bare noncrystalline Al2O3, bis(ethylcyclopentadienyl)ruthenium adsorbed on a full inhibitor layer of (dimethylamino)trimethylsilane (bound by SiMe3(NMe2) → SiC4H12N* + CH3*; 0.9 per nm²), at a gas pressure of 10 Pa, in a 1.11 nm² simulation cell | transition-state theory on r2SCAN+rVV10 (remark: not checked against measurements; one patch of a glass that a learned potential made; with estimated vibrations) | base-10 logarithm of the equilibrium fractional coverage of the intact adsorbate at 250 °C, without reactions: -3.4
bare tungsten(110), (cyclopentadienyl)tris(dimethylamido)hafnium adsorbed on a full inhibitor layer of pyrrole (bound by pyrrole → C4H4N* + ½ H2; 4.7 per nm²), less one molecule per cell,, at a gas pressure of 10 Pa, in a 1.48 nm² simulation cell | transition-state theory on r2SCAN+rVV10 (remark: not checked against measurements; with estimated vibrations) | base-10 logarithm of the equilibrium fractional coverage of the intact adsorbate at 250 °C, without reactions: -4.7
bare molybdenum(110), bis(tert-butylimido)bis(dimethylamido)molybdenum adsorbed on a full inhibitor layer of butanal (bound by butanal → C4H7O* + ½ H2; 5.9 per nm²), less one molecule per cell,, at a gas pressure of 10 Pa, in a 1.54 nm² simulation cell | transition-state theory on optB88-vdW//r2SCAN+rVV10 (remark: not checked against measurements; with estimated vibrations) | base-10 logarithm of the equilibrium fractional coverage of the intact adsorbate at 250 °C, without reactions: -6.9
a-SiO2 with an OH site density of 4.1 sites/nm², TiI4 adsorbed, at a gas pressure of 10 Pa, in a 1.45 nm² simulation cell | transition-state theory on ωB97M-V//r2SCAN+rVV10 (remark: not checked against measurements; one patch of a glass that a learned potential made; the slab has a lower form) | base-10 logarithm of the equilibrium fractional coverage of the intact adsorbate at 250 °C, without reactions: -6.4
a-HfO2 with an OH site density of 6.7 sites/nm², HfCl4 adsorbed on a full inhibitor layer of bis(dimethylamino)dimethylsilane (bound by SiMe2(NMe2)2 + H* → SiC4H12N* + C2H7N; 1.7 per nm²), at a gas pressure of 10 Pa, in a 1.19 nm² simulation cell | transition-state theory on optB88-vdW//r2SCAN+rVV10 (remark: not checked against measurements; one patch of a glass that a learned potential made; with estimated vibrations) | base-10 logarithm of the equilibrium fractional coverage of the intact adsorbate at 250 °C, without reactions: 0.0
bare ruthenium(0001), H2 adsorbed on a full inhibitor layer of methanesulfonic acid (bound by MeSO3H → CH3SO3* + ½ H2; 5.7 per nm²), at a gas pressure of 10 Pa, in a 1.57 nm² simulation cell | transition-state theory on r2SCAN+rVV10 (remark: this method missed its lab check on layers' densities and losses; the reference surface relaxed to a lower form) | base-10 logarithm of the equilibrium fractional coverage of the intact adsorbate at 250 °C, without reactions: -3.1
bare copper(111), benzaldehyde adsorbed, at a gas pressure of 10 Pa, in a 0.88 nm² simulation cell | transition-state theory on rev-vdW-DF2//r2SCAN+rVV10 (remark: this method missed its lab check on desorption) | base-10 logarithm of the equilibrium fractional coverage of the intact adsorbate at 250 °C, without reactions: -9.3
Si0.5Ge0.5(100)-(2×1) with the dangling bond of each dimer atom saturated by one H, tetrakis(dimethylamido)hafnium adsorbed, at a gas pressure of 10 Pa, in a 1.22 nm² simulation cell | transition-state theory on HSE06-D3(BJ)//r2SCAN+rVV10 (remark: not checked against measurements; one random arrangement of the alloy) | base-10 logarithm of the equilibrium fractional coverage of the intact adsorbate at 250 °C, without reactions: -7.8
Cu2O(100) with bridging OH at an areal density of 5.6/nm², standing in for copper's native oxide, HfCl4 adsorbed on a full inhibitor layer of butylphosphonic acid (bound by BuPO3H2 + OH* → PC4H10O3* + H2O; 5.6 per nm²), at a gas pressure of 10 Pa, in a 1.43 nm² simulation cell | transition-state theory on optB88-vdW//r2SCAN+rVV10 (remark: not checked against measurements; with estimated vibrations) | base-10 logarithm of the equilibrium fractional coverage of the intact adsorbate at 250 °C, without reactions: -9.4
TiN(111) terminated by a full O overlayer where the next N plane would sit, with one H per three O, tricarbonyl(trimethylenemethane)ruthenium adsorbed on a full inhibitor layer of trimethoxy(propyl)silane (bound by Si(nPr)(OMe)3 + H* → SiC5H13O2* + CH4O; 1.8 per nm²), at a gas pressure of 10 Pa, in a 1.62 nm² simulation cell | transition-state theory on optB88-vdW//r2SCAN+rVV10 (remark: not checked against measurements; with estimated vibrations) | base-10 logarithm of the equilibrium fractional coverage of the intact adsorbate at 250 °C, without reactions: -7.0
2×1-reconstructed Si(100) with both atoms of each dimer terminated by one H apiece, 3-hexyne adsorbed, at a gas pressure of 10 Pa, in a 1.18 nm² simulation cell | transition-state theory on HSE06-D3(BJ)//r2SCAN+rVV10 (remark: not checked against measurements) | base-10 logarithm of the equilibrium fractional coverage of the intact adsorbate at 250 °C, without reactions: -8.3
bare cobalt(0001), tetrakis(dimethylamido)hafnium adsorbed on a full inhibitor layer of acetic acid (bound by AcOH → C2H3O2* + ½ H2; 6.8 per nm²), at a gas pressure of 10 Pa, in a 1.47 nm² simulation cell | transition-state theory on optB88-vdW//r2SCAN+rVV10 (remark: not checked against measurements; with estimated vibrations) | base-10 logarithm of the equilibrium fractional coverage of the intact adsorbate at 250 °C, without reactions: -8.2
amorphous Si3N4 with 4.3 NH2 and 4.3 NH per nm², carrying the product of Mo(CO)6 → Mo(CO)5* + CO, H2 adsorbed, at a gas pressure of 10 Pa, in a 1.16 nm² simulation cell | transition-state theory on HSE06-D3(BJ)//r2SCAN+rVV10 (remark: not checked against measurements; one patch of a glass that a learned potential made; the slab has a lower form) | base-10 logarithm of the equilibrium fractional coverage of the intact adsorbate at 250 °C, without reactions: -7.3
bare platinum(111), pyridine adsorbed, at a gas pressure of 10 Pa, in a 1.07 nm² simulation cell | transition-state theory on optB88-vdW//r2SCAN+rVV10 (remark: not checked against measurements; its electronic state is in doubt) | base-10 logarithm of the equilibrium fractional coverage of the intact adsorbate at 250 °C, without reactions: -1.5